Computed values

Q: What does r2SCAN give for Ba4Sn2Sb5 (P2/m, #10) (on the lattice of Ba4Sn2Bi5)?
A: The density of states within about 0.4 eV of the Fermi level is 0.424 states/eV per atom.

Task: estimate the PBEsol result for BiSb3Te6 (C2/c, #15).
Answer: density of states within about 0.4 eV of the Fermi level 0.586 states/eV per atom and energy relative to the Imm2 order 2.666 meV/atom

Q: What does HSE06+D3(BJ) give for NbNO2F6 (C2/m, #12) (on the lattice of VNO2F6)?
A: The calculated smallest direct gap is 6.068 eV.

Task: estimate the r2SCAN result for NbWMn4 (P-3m1) (+1% biaxial strain in the (0001) plane) (remark: doubtful: the average over energy may be far from the value at the Fermi level itself, and can even change the other way).
Answer: density of states within about 0.4 eV of the Fermi level 1.327 states/eV per atom

Q: What does HSE06 give for WC-type NbN (P-6m2, #187) (+1.5% shear strain between [11-20] and [1-100])?
A: The density of states within about 0.2 eV of the Fermi level is 0.026 states/eV per atom.

Task: estimate the Stillinger-Weber (force field) result for Cd2Hg2SeTe3 (Cm, #8).
Answer: bulk modulus 45 GPa

Task: estimate the PBEsol result for Sn6GeSi5 (P3m1, #156) (+0.75% biaxial strain in the (11-20) plane).
Answer: volume 27 Å³ per atom

Task: estimate the PBEsol result for LaAuTe2 (Pnnm, #58).
Answer: volume 33 Å³ per atom

Task: estimate the LDA result for V3Ag (Pm-3m, #221).
Answer: formation energy 0.3 eV per atom

Task: estimate the r2SCAN result for BaPtCdGa2 (I-4m2, #119) (-1.5% uniaxial strain along [110]).
Answer: mean transverse strain 0.639 %

Task: estimate the PBEsol result for Pt4Cu3Sn (I4/mmm).
Answer: formation energy -0.3 eV per atom

Task: estimate the r2SCAN result for B8AsP3Sb4 (C2, #5).
Answer: formation energy 0.0 eV per atom